DFT results

Task: estimate the PET-MAD, anharmonic (SCPH), static frequency at 300 K, on a structure that the potential relaxed and DFT didn't result for ThMgSbN in P4/nmm (temperature: 300).
Answer: static frequency of the lowest optical mode at Γ at 300 K by SCPH in a learned potential 45 cm⁻¹

Task: estimate the PET-OMAD, anharmonic (SCPH), static frequency at 300 K, on a structure that the potential relaxed and DFT didn't result for Y₂GeS in R3̄m (temperature: 300).
Answer: static frequency of the lowest optical mode at Γ at 300 K by SCPH in a learned potential 133 cm⁻¹

Task: estimate the PET-OMat, anharmonic (SCPH), static frequency at 300 K, on a structure that the potential relaxed and DFT didn't result for BaZnAsH in P4/nmm (temperature: 300).
Answer: static frequency of the lowest optical mode at Γ at 300 K by SCPH in a learned potential 66 cm⁻¹

Task: estimate the PET-MAD, anharmonic (SCPH), static frequency at 300 K, on a structure that the potential relaxed and DFT didn't result for KSiBO₄ in F4̄3m (temperature: 300).
Answer: static frequency of the lowest optical mode at Γ at 300 K by SCPH in a learned potential -60 cm⁻¹